We ran r2SCAN + Landauer transport on W at the (21-31) twin boundary in hcp Ru (substituting for Ru, 3.21 solute atoms per nm²) (remark: this method missed its lab check on pure metals' clean boundaries; may not be converged) and found that its segregation-induced change in GB specific resistance is 0.079 fΩ m², its RA product is 0.847 fΩ m², its electron reflection coefficient R (mean) is 56.2 % and its areal Landauer conductance is 0.6636 ×10¹⁵ S/m².
We ran PBEsol + Landauer transport on scandium impurity at the Σ5 (210)[001] symmetric tilt boundary in fcc rhodium (substitutional solute on the Rh site, 3.1 atoms nm⁻²) (remark: the same calculation in r2SCAN missed its lab check on pure metals' clean boundaries; may not be converged) and found that its segregation-induced change in GB specific resistance is 0.158 fΩ m², its RA product is 0.475 fΩ m², its electron reflection coefficient R (mean) is 52.7 % and its areal Landauer conductance is 1.109 ×10¹⁵ S/m².
When Ti at the Σ3 (111)[1-10] symmetric tilt grain boundary in bcc Mo (substituting for Mo, 1.45 solute atoms per nm²) is calculated with PBEsol + Landauer transport (remark: the same calculation in r2SCAN missed its lab check on pure metals' clean boundaries; the solute hardly binds there; the solute's site lies off the boundary plane; may not be converged), the segregation-induced change in GB specific resistance is -0.013 fΩ m², the RA product is 0.760 fΩ m², the electron reflection coefficient R (mean) is 48.8 % and the areal Landauer conductance is 0.6417 ×10¹⁵ S/m².
We ran PBEsol + Landauer transport on silver impurity at the Σ5 (210)[001] symmetric tilt boundary in fcc copper (substitutional solute on the Cu site, 3.5 atoms nm⁻²) (remark: the same calculation in r2SCAN missed its lab check on pure metals' clean boundaries) and found that its segregation-induced change in GB specific resistance is 0.046 fΩ m², its RA product is 0.186 fΩ m², its electron reflection coefficient R (mean) is 17.7 % and its areal Landauer conductance is 0.9540 ×10¹⁵ S/m².
When Co substituting for Al at the Σ3 (112)[1-10] symmetric tilt grain boundary in CsCl-type NiAl (4.98 at/nm² of solute) is calculated with PBEsol + Landauer transport (remark: the same calculation in r2SCAN missed its lab check on pure metals' clean boundaries; the solute changed the boundary's structure; the functionals differ widely on the added resistance; what a magnetic solute adds depends strongly on the functional; the functionals differ on the solute's moment; may not be converged; its magnetic state is unsure), the segregation-induced change in GB specific resistance is 0.439 fΩ m², the RA product is 0.719 fΩ m², the electron reflection coefficient R (mean) is 43.1 % and the areal Landauer conductance is 0.5985 ×10¹⁵ S/m².
When Sc at the Σ11 (113)[1-10] STGB in fcc Ir (substitutional solute on the Ir site, 1.17 atoms nm⁻²) is calculated with PBEsol + Landauer transport (remark: the same calculation in r2SCAN missed its lab check on pure metals' clean boundaries; may not be converged), the segregation-induced change in GB specific resistance is 0.093 fΩ m², the RA product is 0.371 fΩ m², the electron reflection coefficient R (mean) is 43.2 % and the areal Landauer conductance is 1.165 ×10¹⁵ S/m².
When O at the Σ3 (111)[1-10] STGB of W (bcc) (interstitial solute, N/A = 1.44 nm⁻²) is calculated with PBEsol with spin–orbit coupling + Landauer transport (remark: the same calculation in r2SCAN missed its lab check on pure metals' clean boundaries; may not be converged), the segregation-induced change in GB specific resistance is -0.050 fΩ m², the RA product is 1.39 fΩ m², the electron reflection coefficient R (mean) is 52.3 % and the areal Landauer conductance is 0.3764 ×10¹⁵ S/m².
When the Σ5 (310)[001] symmetrical tilt grain boundary of CsCl-type RuAl with interstitial carbon (1.18 at/nm² of solute) is calculated with r2SCAN + Landauer transport (remark: this method missed its lab check on pure metals' clean boundaries; may not be converged), the segregation-induced change in GB specific resistance is -0.27 fΩ m², the RA product is 2.12 fΩ m², the electron reflection coefficient R (mean) is 73.5 % and the areal Landauer conductance is 0.3462 ×10¹⁵ S/m².